Simulation summary

Formula; Space group; System; Functional; Mean transverse strain [%]
YGe2TaO8; I-4m2; uniaxial [001] strain of +4.5%; PBEsol; -1.363
Hf2Ni3CuGa2; P3m1; -1.5% uniaxial strain along [0001]; r²SCAN; 0.367
2H-tungsten ditelluride; -; uniaxial [11-20] strain of -1.5%; r2SCAN+rVV10; 0.293
MnFe6Co; P4/mmm; uniaxial [001] strain of -0.75%; PBEsol; 0.269
Mo3Co2NiSi3; P3m1; uniaxial [1-100] strain of +1%; r²SCAN; -0.414
InSbSSe2; P3m1; -1% uniaxial strain along [11-20]; r2SCAN+D3(BJ); 0.414
NiRh3Co4; P4mm; uniaxial [110] strain of -2.25%; PBEsol; 0.844
TiTa2Mo5; I4/mmm; uniaxial [110] strain of +0.8%; r²SCAN; -0.301
Na4UO5; I4/m; +1.5% uniaxial strain along [001]; r²SCAN; -0.523
stannite-type CuMn2InSe4; I-42m; uniaxial [110] strain of -0.5%; HSE06; 0.149
NiAgGa4; P4/mmm; uniaxial [001] strain of -1%; r²SCAN; 0.423
Co2Pt2Ni3; R-3m; -1.2% uniaxial strain along [1-100]; PBEsol; 0.355